Within HSE06 on r2SCAN geometries, a Zn atom (neighbours O at 1.84, 1.91 and 1.99 Å; nearest metal Ga at 2.73 Å; 2.0 Å from the defect) at an O vacancy (charge +1; the missing O was bonded to 1 In, 1 Ga and 1 Zn; nearest metals In at 1.9 Å, Zn at 2.0 Å, Ga at 2.6 Å, Ga at 3.7 Å and Ga at 3.9 Å) in a-InGaZnO (In:Ga:Zn = 1:2:1) (remark: not checked against measurements; a learned potential made the glass; the isotropic part lacks core polarization; this form is never the stable one in HSE06) is found to have an A_iso(⁶⁷Zn) of -14.4 MHz, a ⁶⁷Zn HFC tensor principal value of least magnitude of -8.4 MHz, a principal ⁶⁷Zn hyperfine coupling constant of intermediate magnitude of -13.5 MHz and a largest-magnitude ⁶⁷Zn A-tensor principal component of -21.3 MHz.
Within r2SCAN, a Zn atom (neighbours O at 1.89, 2.04, 2.15, 2.19 and 2.47 Å; H at 1.78 Å; nearest metal Zn at 2.50 Å; 1.78 Å from the defect) at interstitial H (charge 0; as H on metal; nearest metals Zn at 1.8 Å, Zn at 1.8 Å, Zn at 1.8 Å, In at 2.9 Å and Zn at 3.3 Å) in amorphous In-Ga-Zn oxide (In:Ga:Zn = 5:1:6) (remark: a learned potential made the glass; the structure isn't a minimum in HSE06; the isotropic part lacks core polarization; this form is never the stable one in HSE06) is found to have an A_iso(⁶⁷Zn) of -19.5 MHz, a ⁶⁷Zn HFC tensor principal value of least magnitude of -7.2 MHz, a principal ⁶⁷Zn hyperfine coupling constant of intermediate magnitude of -20.9 MHz and a largest-magnitude ⁶⁷Zn A-tensor principal component of -30.2 MHz.
A Zn atom (neighbours O at 1.79, 1.82 and 2.27 Å; nearest metal Zn at 2.90 Å; 2.9 Å from the defect) at an O vacancy (charge +1; the missing O was bonded to 1 In, 1 Ga and 2 Zn; nearest metals Zn at 2.1 Å, Ga at 2.2 Å, In at 2.4 Å, Zn at 2.9 Å and Zn at 2.9 Å) in amorphous InGaZnO4 of low density (4.75 g/cm³) was studied in r2SCAN (remark: not checked against measurements; a learned potential made the glass; the isotropic part lacks core polarization; this form is never the stable one in HSE06), where its A_iso(⁶⁷Zn) equals -24.1 MHz, its ⁶⁷Zn HFC tensor principal value of least magnitude equals -22.0 MHz, its principal ⁶⁷Zn hyperfine coupling constant of intermediate magnitude equals -22.8 MHz and its largest-magnitude ⁶⁷Zn A-tensor principal component equals -27.6 MHz.
Within LAK on r2SCAN geometries, a Zn atom (neighbours O at 1.93, 1.98 and 1.98 Å; nearest metal Ga at 2.85 Å; 1.85 Å from the defect) with the most spin in its sphere at an O vacancy (charge +1; the missing O was bonded to 1 In, 1 Ga and 1 Zn; nearest metals Zn at 1.8 Å, In at 1.9 Å, Ga at 2.4 Å, Zn at 3.0 Å and In at 3.3 Å) in a-InGaZnO (In:Ga:Zn = 2:1:2) (remark: not checked against measurements; a learned potential made the glass; the isotropic part lacks core polarization; this form is never the stable one in HSE06) is found to have an A_iso(⁶⁷Zn) of 284 MHz, a ⁶⁷Zn HFC tensor principal value of least magnitude of 273 MHz, a principal ⁶⁷Zn hyperfine coupling constant of intermediate magnitude of 275 MHz and a largest-magnitude ⁶⁷Zn A-tensor principal component of 304 MHz.
Within HSE06 on r2SCAN geometries, a Zn atom (neighbours O at 1.89, 1.90 and 1.92 Å; H at 1.64 and 1.96 Å; nearest metal Zn at 2.90 Å; 1.64 Å from the defect) at an O vacancy holding two H (charge +1; as two H on metals; the missing O was bonded to 2 Ga and 2 Zn; nearest metals Ga at 2.0 Å, Zn at 2.0 Å, Zn at 2.3 Å, Ga at 2.4 Å and Ga at 3.3 Å) in amorphous Ga-Zn oxide (Ga:Zn = 5:1) (remark: a learned potential made the glass; the isotropic part lacks core polarization; this form is never the stable one in HSE06) is found to have an A_iso(⁶⁷Zn) of -77.0 MHz, a ⁶⁷Zn HFC tensor principal value of least magnitude of -55.0 MHz, a principal ⁶⁷Zn hyperfine coupling constant of intermediate magnitude of -76.0 MHz and a largest-magnitude ⁶⁷Zn A-tensor principal component of -100 MHz.
Within r2SCAN, a Zn atom (neighbours O at 1.95, 2.00, 2.05 and 2.29 Å; nearest metal Ga at 2.75 Å; 1.85 Å from the defect) at an O vacancy (charge +1; the missing O was bonded to 1 Ga and 3 Zn; nearest metals Ga at 1.8 Å, Zn at 1.9 Å, Zn at 2.1 Å, Zn at 2.6 Å and Ga at 3.1 Å) in amorphous In-Ga-Zn oxide (In:Ga:Zn = 1:3:6) (remark: not checked against measurements; a learned potential made the glass; the isotropic part lacks core polarization; this form is never the stable one in HSE06) is found to have an A_iso(⁶⁷Zn) of 228 MHz, a ⁶⁷Zn HFC tensor principal value of least magnitude of 219 MHz, a principal ⁶⁷Zn hyperfine coupling constant of intermediate magnitude of 222 MHz and a largest-magnitude ⁶⁷Zn A-tensor principal component of 244 MHz.
A Zn atom (neighbours O at 1.86, 1.93, 2.00 and 2.06 Å; nearest metal In at 2.93 Å; 4.37 Å from the defect) at interstitial H (charge 0; as H on metal; nearest metals Zn at 1.7 Å, Zn at 1.7 Å, In at 2.8 Å, Zn at 3.0 Å and In at 3.0 Å) in a-In-Zn-O (cation ratio In:Zn = 1:5) was studied in LAK on r2SCAN geometries (remark: a learned potential made the glass; the structure isn't a minimum in HSE06; the isotropic part lacks core polarization; this form is never the stable one in HSE06), where its A_iso(⁶⁷Zn) equals -34.4 MHz, its ⁶⁷Zn HFC tensor principal value of least magnitude equals -23.8 MHz, its principal ⁶⁷Zn hyperfine coupling constant of intermediate magnitude equals -31.4 MHz and its largest-magnitude ⁶⁷Zn A-tensor principal component equals -48.1 MHz.
Within HSE06 on r2SCAN geometries, a Zn atom (neighbours O at 2.01, 2.01 and 2.13 Å; nearest metal Ga at 2.68 Å; 3.33 Å from the defect) at an O vacancy holding one H (charge 0; as H on metal; the missing O was bonded to 2 Ga and 2 Zn; nearest metals Ga at 1.8 Å, Zn at 2.6 Å, Zn at 2.8 Å, Zn at 3.3 Å and Ga at 3.4 Å) in a-Ga-Zn-O (cation ratio Ga:Zn = 1:2) (remark: not checked against measurements; a learned potential made the glass; the isotropic part lacks core polarization; this form is never the stable one in HSE06) is found to have an A_iso(⁶⁷Zn) of 264 MHz, a ⁶⁷Zn HFC tensor principal value of least magnitude of 252 MHz, a principal ⁶⁷Zn hyperfine coupling constant of intermediate magnitude of 255 MHz and a largest-magnitude ⁶⁷Zn A-tensor principal component of 284 MHz.
Within r2SCAN, a Zn atom (neighbours O at 1.97, 2.01, 2.03 and 2.12 Å; nearest metal Zn at 2.90 Å; 2.29 Å from the defect) at an O vacancy (charge +1; the missing O was bonded to 2 In and 2 Zn; nearest metals In at 1.7 Å, Zn at 2.0 Å, Zn at 2.3 Å, Ga at 3.0 Å and In at 3.1 Å) in a-InGaZnO (In:Ga:Zn = 1:1:4) (remark: not checked against measurements; a learned potential made the glass; the isotropic part lacks core polarization; this form is never the stable one in HSE06) is found to have an A_iso(⁶⁷Zn) of 40.9 MHz, a ⁶⁷Zn HFC tensor principal value of least magnitude of 37.7 MHz, a principal ⁶⁷Zn hyperfine coupling constant of intermediate magnitude of 39.8 MHz and a largest-magnitude ⁶⁷Zn A-tensor principal component of 45.3 MHz.
Within r2SCAN, a Zn atom (neighbours O at 1.85, 1.97 and 1.99 Å; nearest metal Zn at 2.85 Å; 2.02 Å from the defect) at an O vacancy (charge +1; the missing O was bonded to 2 In and 2 Zn; nearest metals In at 1.8 Å, Zn at 2.0 Å, In at 2.6 Å, Zn at 3.0 Å and Zn at 3.0 Å) in amorphous In-Zn oxide (In:Zn = 1:2) (remark: not checked against measurements; a learned potential made the glass; the isotropic part lacks core polarization; this form is never the stable one in HSE06) is found to have an A_iso(⁶⁷Zn) of 89.0 MHz, a ⁶⁷Zn HFC tensor principal value of least magnitude of 81.0 MHz, a principal ⁶⁷Zn hyperfine coupling constant of intermediate magnitude of 82.0 MHz and a largest-magnitude ⁶⁷Zn A-tensor principal component of 103 MHz.
Within r2SCAN, a Zn atom (neighbours O at 1.90, 1.94 and 2.09 Å; H at 1.70 Å; nearest metal In at 3.04 Å; 1.7 Å from the defect) at an O vacancy holding one H (charge 0; as H on metal; the missing O was bonded to 2 In and 1 Zn; nearest metals Zn at 1.8 Å, In at 2.1 Å, In at 2.3 Å, In at 3.4 Å and Zn at 3.4 Å) in a-InGaZnO (In:Ga:Zn = 2:1:3) (remark: not checked against measurements; a learned potential made the glass; it may ionize in a larger cell; the isotropic part lacks core polarization; this form is never the stable one in HSE06) is found to have an A_iso(⁶⁷Zn) of 44.4 MHz, a ⁶⁷Zn HFC tensor principal value of least magnitude of 41.4 MHz, a principal ⁶⁷Zn hyperfine coupling constant of intermediate magnitude of 42.4 MHz and a largest-magnitude ⁶⁷Zn A-tensor principal component of 49.5 MHz.
A Zn atom (neighbours O at 1.97, 2.01, 2.01 and 2.05 Å; H at 1.76 Å; nearest metal Zn at 2.97 Å; 1.76 Å from the defect) at interstitial H (charge 0; as H on metal; nearest metals Zn at 1.8 Å, Zn at 2.4 Å, Zn at 2.4 Å, Zn at 2.7 Å and Zn at 3.1 Å) in a-InGaZnO (In:Ga:Zn = 1:1:2) was studied in r2SCAN (remark: a learned potential made the glass; the isotropic part lacks core polarization; this form is never the stable one in HSE06), where its A_iso(⁶⁷Zn) equals -60.6 MHz, its ⁶⁷Zn HFC tensor principal value of least magnitude equals -42.2 MHz, its principal ⁶⁷Zn hyperfine coupling constant of intermediate magnitude equals -63.8 MHz and its largest-magnitude ⁶⁷Zn A-tensor principal component equals -75.7 MHz.
Within r2SCAN, a Zn atom (neighbours O at 1.94, 1.95, 1.98 and 2.02 Å; nearest metal Zn at 2.90 Å; 4.73 Å from the defect) at an O vacancy holding one H (charge 0; as H on metal; the missing O was bonded to 1 Ga and 3 Zn; nearest metals Ga at 1.6 Å, Zn at 2.0 Å, Zn at 2.1 Å, Zn at 2.8 Å and Ga at 3.2 Å) in a-Ga-Zn-O (cation ratio Ga:Zn = 1:5) (remark: not checked against measurements; a learned potential made the glass; the isotropic part lacks core polarization; this form is never the stable one in HSE06) is found to have an A_iso(⁶⁷Zn) of 8.8 MHz, a ⁶⁷Zn HFC tensor principal value of least magnitude of 8.2 MHz, a principal ⁶⁷Zn hyperfine coupling constant of intermediate magnitude of 8.4 MHz and a largest-magnitude ⁶⁷Zn A-tensor principal component of 9.7 MHz.
A Zn atom (neighbours O at 1.90, 1.97 and 1.99 Å; nearest metal Ga at 2.68 Å; 1.96 Å from the defect) at an O vacancy (charge +1; the missing O was bonded to 1 In, 1 Ga and 2 Zn; nearest metals Ga at 1.9 Å, Zn at 2.0 Å, Zn at 2.4 Å, In at 2.6 Å and In at 3.4 Å) in a-InGaZnO (In:Ga:Zn = 3:1:2) was studied in r2SCAN (remark: not checked against measurements; a learned potential made the glass; the isotropic part lacks core polarization; this form is never the stable one in HSE06), where its A_iso(⁶⁷Zn) equals 175 MHz, its ⁶⁷Zn HFC tensor principal value of least magnitude equals 164 MHz, its principal ⁶⁷Zn hyperfine coupling constant of intermediate magnitude equals 166 MHz and its largest-magnitude ⁶⁷Zn A-tensor principal component equals 196 MHz.
A Zn atom (neighbours O at 1.92, 1.94 and 1.98 Å; H at 1.68 Å; nearest metal Zn at 2.80 Å; 1.68 Å from the defect) at an O vacancy holding two H (charge +1; as two H on metals; the missing O was bonded to 1 In and 3 Zn; nearest metals Zn at 1.9 Å, Zn at 2.1 Å, Zn at 2.2 Å, In at 2.4 Å and Zn at 3.0 Å) in a-In-Zn-O (cation ratio In:Zn = 1:3) was studied in HSE06 on r2SCAN geometries (remark: a learned potential made the glass; the structure isn't a minimum in HSE06; the isotropic part lacks core polarization; this form is never the stable one in HSE06), where its A_iso(⁶⁷Zn) equals -7.6 MHz, its ⁶⁷Zn HFC tensor principal value of least magnitude equals 11.4 MHz, its principal ⁶⁷Zn hyperfine coupling constant of intermediate magnitude equals -16.5 MHz and its largest-magnitude ⁶⁷Zn A-tensor principal component equals -17.6 MHz.
Within r2SCAN, a Zn atom (neighbours O at 1.94, 1.98, 2.05, 2.22 and 2.27 Å; nearest metal Ga at 3.12 Å; 3.34 Å from the defect) at an O vacancy holding one H (charge 0; as H on metal; the missing O was bonded to 2 Ga and 1 Zn; nearest metals Ga at 1.6 Å, Ga at 1.8 Å, Zn at 2.1 Å, Ga at 3.2 Å and Ga at 3.3 Å) in a-Ga-Zn-O (cation ratio Ga:Zn = 2:1) (remark: not checked against measurements; a learned potential made the glass; the isotropic part lacks core polarization; this form is never the stable one in HSE06) is found to have an A_iso(⁶⁷Zn) of 13.4 MHz, a ⁶⁷Zn HFC tensor principal value of least magnitude of 11.9 MHz, a principal ⁶⁷Zn hyperfine coupling constant of intermediate magnitude of 12.6 MHz and a largest-magnitude ⁶⁷Zn A-tensor principal component of 15.7 MHz.